[r2SCAN+rVV10] NiBaN in P4₂/mmc: density = 6.35 g cm⁻³, cohesive energy Ec = 4.54 eV per atom, DOS at the Fermi level = 0.42 per eV per atom
[PBEsol energies in the five-frequency model] Sb in Cu at 300 °C and +1.5 GPa (remark: positive pressure is hydrostatic tension): solute diffusion activation energy = 1.65 eV